Within DFT (r2SCAN), Ba₃Rh₇B₂ (R3̄m, #166) (remark: metallic, and in good metals electrons carry most of the heat) is found to have a Pugh ratio (K/G) of 2.69, a longitudinal sound velocity of 4.30 km/s, a transverse acoustic velocity of 2.15 km/s, an average elastic wave velocity vm of 2.41 km/s, a Debye temperature θD of 276 K and a κph,min of 0.71 W/(m K).
Within hybrid DFT (HSE06), CaAm2(BO3)2 (C2/m) is found to have a calculated band-gap energy of 0.96 eV.